First-principles data

[r2SCAN+SOC] TiNb3 (Fm-3m, cubic), (110) face, 13.8 Å thick: average DOS within approximately ±0.2 eV of the Fermi level = 1.536 states/eV per atom
[AM05] TiV3O8 (C222, orthorhombic) (remark: doubtful: it includes the strain energy of another functional's geometry): mixing enthalpy with respect to I41/amd TiO2 and I41/amd VO2 = 15.62 meV/atom
[TM] La4Si2Sb (I-42d), Ge substituting for Si, 1 in 8: average DOS within approximately ±0.4 eV of the Fermi level = 0.721 states/eV per atom
[HSE06+D3(BJ)] Ti2PSe2 (R-3m, rhombohedral), two-dimensional (2D) nanosheet, 3-layer slab: average DOS within approximately ±0.2 eV of the Fermi level = 0.325 states/eV per atom
[r²SCAN] Ca10LiIn (P-1, triclinic): mixing enthalpy with respect to C2/m Ca5In and C2/m Ca5Li = -1.872 meV/atom
[HSE06] K2PtSb2 (Cmcm, orthorhombic), (100) face, 6.9 Å thick (remark: doubtful: the cells may differ in a second way, such as a distortion that only some of them made, so their differences needn't come from the stated change): theoretical electronic band gap = 1.56 eV
[AM05] Mg2Co2Ge (C2/m, monoclinic), As_Ge, substitution level 1/6: average DOS within approximately ±0.4 eV of the Fermi level = 0.678 states/eV per atom, spin polarization near the Fermi level = 0.03 %
[MS-B86bl] In3Se2S2 (C2/m, monoclinic), (001) face, 6.6 Å thick: average DOS within approximately ±0.2 eV of the Fermi level = 0.262 states/eV per atom
[HSE06] InAlO3 (R3, rhombohedral), Sn_Al (site 2 of 2), substitution level 1/8 (remark: doubtful: it includes the strain energy of another functional's geometry): substitution energy = 5.74 eV
[PBEsol+DMFT] Y2PdAg (P4/mmm, tetragonal), (110) face, 9.9 Å thick: theoretical electronic band gap = 0.00 eV
[HSE06] NaBa4Ta3O12 (Im-3m, cubic): V/N = 14.2 Å³/atom
[BEEF-vdW] Y6AuAg5 (P2/m, monoclinic), (001) face, 15.2 Å thick: electron work function = 3.51 eV
[optB88-vdW] MgPt5Ga (P4/mmm), In substituting for Ga, 1 in 4: average DOS within approximately ±0.4 eV of the Fermi level = 0.751 states/eV per atom
[HSE06] Pt2CuIn4 (R-3m): average DOS within approximately ±0.4 eV of the Fermi level = 0.386 states/eV per atom
[HSE06] Zn2Mo3O8 (P6_3mc, hexagonal), As_O (next to 2 Mo and 1 Zn), substitution level 1/16 (remark: doubtful: it includes the strain energy of another functional's geometry): substitution energy = 5.78 eV
[vdW-DF-cx] GaSO3H (P-1, triclinic): harmonic average of the effective mass of holes over crystal directions = 3.256 m_e, highest Γ-point phonon frequency of the simulation cell = 2079 cm-1